Simulation summary

clean Cu(111), N atom (bonded to 3 C and Al) of intact adsorbed AlH3(NMe3), at a coverage of 1.14/nm² | RPBE ΔSCF on r²SCAN+rVV10 geometries (remark: its lab check passed, but had no case like this; at best metastable, as a reacted form is lower; the hole is probably overscreened in this small cell) | N 1s binding energy (referenced to the Fermi level, calibrated to one measured line): 401.49 eV
clean Mo(110), N atom (in C8H20N2Si; bonded to 2 C and Si) of reacted SiH2(NEt2)2 (split into C8H21N2Si (on Mo) and H (on Mo)), at a coverage of 0.65/nm² | r²SCAN ΔSCF on r²SCAN+rVV10 geometries (remark: its lab check passed, but had no case like this; other products may be lower) | N 1s binding energy (referenced to the Fermi level, calibrated to one measured line): 398.16 eV
amorphous Si3N4 terminated with 4.3 F and 4.3 NH per nm², surface N atom (bonded to H and 2 Si, and to Hf of the adsorbate; 0.7 Å below the adsorbate-free surface's top heavy atom) beside intact adsorbed Hf(NMe2)4, at a coverage of 0.86/nm² | PBEsol ΔSCF on r²SCAN+rVV10 geometries (remark: its lab check passed, but had no case like this; one small patch, and a learned potential made the glass; the surface is metastable, as it has a lower form) | N 1s BE (vs. E_vac of the adsorbate-free surface, one-point calibration to experiment): 403.11 eV | binding energy offset of the nitrogen 1s photoemission peak from the substrate's own peak: 0.18 eV
pristine TiN(100), surface N atom (bonded to 5 Ti, and to Si of the adsorbate; 0.1 Å above the adsorbate-free surface's top heavy atom) beside intact adsorbed SiH3Cl, at a coverage of 0.86/nm² | RPBE ΔSCF on r²SCAN+rVV10 geometries (remark: its lab check passed, but had no case like this; at best metastable, as a reacted form is lower) | N 1s binding energy (referenced to the Fermi level, calibrated to one measured line): 397.24 eV | binding energy offset of the nitrogen 1s photoemission peak from the substrate's own peak: 0.02 eV
bare cubic TaN(100), distorted, N atom (bonded to 2 C and Si) of intact adsorbed SiH(NMe2)3, coverage 0.65 per nm² | RPBE ΔSCF on r²SCAN+rVV10 geometries (remark: its lab check passed, but had no case like this; the thin slab distorts; the surface is metastable, as it has a lower form; the slab is probably too thin, so it may be 0.4 eV off; the hole is probably overscreened in this small cell) | N 1s binding energy (referenced to the Fermi level, calibrated to one measured line): 399.39 eV | binding energy offset of the nitrogen 1s photoemission peak from the substrate's own peak: 0.94 eV
a-HfO2 with OH coverage of 6.7 nm⁻², N atom (in C7H11HfN; bonded to 2 C and Hf, and to Hf of the surface) of the adsorbed product of the step O-H* + O-Hf(C5H5)(NMe2)2* → (O)2Hf(C5H5)(NMe2)* + HNMe2 (earlier: HfCp(NMe2)3 binds at O-H and loses NMe2 as HNMe2), at a coverage of 0.84/nm² | HSE06 ΔSCF on r²SCAN+rVV10 geometries (remark: its lab check passed, but had no case like this; one small patch, and a learned potential made the glass; the product may have lower forms) | N 1s BE (vs. E_vac of the adsorbate-free surface, one-point calibration to experiment): 402.58 eV
a-Al2O3 with OH coverage of 7.2 nm⁻², N atom (bonded to 2 C and Si) of intact adsorbed SiH2(NEt2)2, at a coverage of 0.45/nm² | HSE06 ΔSCF on r²SCAN+rVV10 geometries (remark: its lab check passed, but had no case like this; one small patch, and a learned potential made the glass; the surface is metastable, as it has a lower form) | N 1s BE (vs. E_vac of the adsorbate-free surface, one-point calibration to experiment): 403.80 eV
hydroxylated (0001) surface of wurtzite ZnO with 5.6 bridging OH groups per nm², N atom (in C4H12InN2; bonded to 2 C and In, and to Zn of the surface) of the adsorbed product of the step O-H* + In(NMe2)3 → O-In(NMe2)2* + HNMe2, at a coverage of 0.92/nm² | HSE06 ΔSCF on r²SCAN+rVV10 geometries (remark: its lab check passed, but had no case like this; the slab has an unscreened polarization field; the slab's own field lowers the top's lines by roughly 0.2 eV against the substrate's; the product may have lower forms) | N 1s BE (vs. E_vac of the adsorbate-free surface, one-point calibration to experiment): 401.32 eV
clean Pt(111), N atom (in C5H16NSi2; bonded to H and 2 Si, and to Pt of the surface) of reacted SiMe3(NHSiMe3) (split into C5H16NSi2 (on Pt) and CH3 (on Pt)), at a coverage of 0.94/nm² | r²SCAN ΔSCF on r²SCAN+rVV10 geometries (remark: its lab check passed, but had no case like this; other products may be lower) | N 1s binding energy (referenced to the Fermi level, calibrated to one measured line): 397.84 eV
α-cristobalite-type SiO2(101) with a surface fluorine concentration of 4.9 × 10¹⁸ atoms m⁻², N atom (bonded to 2 C and Hf; one of 3 alike) of intact adsorbed Hf(NEtMe)4, at a coverage of 0.61/nm² | HSE06 ΔSCF on r²SCAN+rVV10 geometries (remark: its lab check passed, but had no case like this) | N 1s BE (vs. E_vac of the adsorbate-free surface, one-point calibration to experiment): 403.40 eV
a-InGaZnO4 with OH coverage of 6.9 nm⁻², N atom (in C2H7GaNO; bonded to 2 C and Ga, and to Ga of the surface) of the adsorbed product of the step O-Ga(NMe2)2* + H2O → O-Ga(NMe2)(OH)* + HNMe2 (earlier: Ga(NMe2)3 monomer binds at O-H and loses NMe2 as HNMe2), at a coverage of 0.86/nm² | r²SCAN ΔSCF on r²SCAN+rVV10 geometries (remark: its lab check passed, but had no case like this; one small patch, and a learned potential made the glass; the surface is metastable, as it has a lower form; the product may have lower forms) | N 1s BE (vs. E_vac of the adsorbate-free surface, one-point calibration to experiment): 404.02 eV
clean Ta(110), N atom (in NH; bonded to H, and to 4 Ta of the surface) of the adsorbed product of the step NH2* → NH* + H* (earlier: NH2 is adsorbed alone), at a coverage of 0.81/nm² | r²SCAN ΔSCF on r²SCAN+rVV10 geometries (remark: the product may have lower forms) | N 1s binding energy (referenced to the Fermi level, calibrated to one measured line): 397.29 eV